Computed values

polar o-phase (Pca21) ZrO$_2$ (111) layer between two grounded N-terminated VN (111) contacts, t = 6 cation layers, B1 VN strain-matched to the film, abrupt monodomain model, P = 0 for cubic fluorite, P pointing from the first layer to the last | r2SCAN+rVV10 (remark: not checked against measurements; the electrode is strained by up to 6.5%; an electrode reconstructed) | N(E$_F$) in cation plane 1 0.0076 per eV per cation | N(E$_F$) in cation plane 2 0.00039 per eV per cation | N(E$_F$) in cation plane 3 2.7e-05 per eV per cation | N(E$_F$) in cation plane 4 0.00011 per eV per cation | N(E$_F$) in cation plane 5 0.0016 per eV per cation | N(E$_F$) in cation plane 6 0.040 per eV per cation
gold (Fm$\bar{3}$m), Sn solute–vacancy exchange jump into a neighboring Au site, d = 2.92 Å, Δ(x, y, z) = (0, 0.5, 0.5) in fractional coordinates | r²SCAN (remark: not checked against measurements) | energy barrier E$_b$ 0.40 eV
amorphous SiOCN with 11% H (modelled as Si40O40N18C10H14), one He atom, at one cell's bottleneck, in a ring of 11 Si, 2 C, 2 N and 7 O atoms, centred 2.25 Å from the nearest atom of the undisturbed glass, closest contact He to H 2.28 Å | r2SCAN on r2SCAN+rVV10 geometries (remark: not checked against measurements; the glass is a bond-switching model) | percolation barrier for permeation through the glass, measured from the free gas 0.06 eV | diffusion barrier (highest point on the lowest-barrier path through the glass, relative to the lowest-energy site) 0.06 eV
cleavage of the Ge–O bond by H$_3$PO$_4$ in water for the Ge(OH)$_2$F-OGe(OH)$_3$ cluster model of GeO$_2$, microsolvated by 3 extra waters, 1 mol/L etchant, associative route | ωB97M-V/C-PCM//B3LYP-D4 (remark: this method missed its lab check; the change with temperature is unreliable) | decadic logarithm of the Eyring–Polanyi rate per bond in s⁻¹ at 80 °C with etchant at 1 mol dm⁻³ 4.1 | decadic logarithm of the Eyring–Polanyi rate per bond in s⁻¹ at 160 °C with etchant at 1 mol dm⁻³ 3.5
indium gallium zinc oxide (R3m), Sn$_\text{Ga}$, modeled as ordered, charge state q = +1 | r²SCAN | smallest eigenvalue of the on-site force-constant matrix of Sn 30.1 eV/Å² | intermediate principal on-site spring constant k$_{mid}$ of tin 30.1 eV/Å² | Sn self-force constant along the stiffest principal axis 31.3 eV/Å²
CHC(CH)CH/MoSi$_2$(10$\bar{1}$1) (hexagonal phase, Si termination) | RPBE//rev-vdW-DF2 (remark: the same calculation in rev-vdW-DF2 missed its lab check) | formation energy relative to CH$_4$(g) and H$_2$(g) 5.47 eV
B + Si system (two neutral atoms in free space), lowest-energy electronic state found | scalar-relativistic r2SCAN | ε$_{HOMO}$(R = 0.7 Å) -7.21 eV | ε$_{HOMO}$(R = 0.8 Å) -7.12 eV | ε$_{HOMO}$(R = 0.9 Å) -7.17 eV | ε$_{HOMO}$(R = 1 Å) -7.19 eV | ε$_{HOMO}$(R = 1.1 Å) -6.65 eV | ε$_{HOMO}$(R = 1.2 Å) -6.59 eV
gas-phase ion-pair formation e⁻ + O2 → O⁺ + O⁻ + e⁻, parent molecule: oxygen | r2SCAN-D4//ωB97X-D3(BJ) (remark: not checked against measurements) | thermodynamic energy threshold E$_{thr}$ at 0 K 17.70 eV